Task: estimate the r²SCAN+rVV10 result for MgAlSbTe (No. 29).
Answer: calculated bandgap 2.13 eV

Task: estimate the HSE06+D3 result for BaCd2ZnTe4 (I-4).
Answer: atomic volume 31.4 Å3/atom

Task: estimate the an optimally tuned hybrid (PBE-based) result for K$_2$VSbSe$_2$S$_3$ (No. 40).
Answer: tuned amount of Fock exchange in the short range 32.3 % and quadratic spread of the Wannier function used to tune the functional 2.18 Å²

Q: What does HSE06 give for KTlSe$_2$ (No. 140)?
A: The formation energy per atom is -0.74 eV atom⁻¹.